Simulation summary

HSEsol+SOC predicts that the (11-20) surface of RbMgIrCl6 [P312] (6.3 Å film) has a calculated smallest valence-to-conduction band gap at the same k-point of 2.320 eV.
HISS+SOC gives monoclinic CsAuSe3 [C2/c, #15] a calculated smallest valence-to-conduction band gap at the same k-point of 2.667 eV.